formula, system, functional, remark, length of the shortest adsorbate-to-surface S-Ru bond [angstrom], largest S-H bond length change upon adsorption [angstrom], largest S-C bond length change upon adsorption [angstrom], largest C-H bond length change upon adsorption [angstrom]
MeSH adsorbed on bare Ru(0001), "coverage 0.99 × 10¹⁴ cm⁻², molecular state", r2SCAN+rVV10, "at best metastable, as a reacted form is lower in r2SCAN+rVV10", 2.31, 0.018, 0.009, 0.004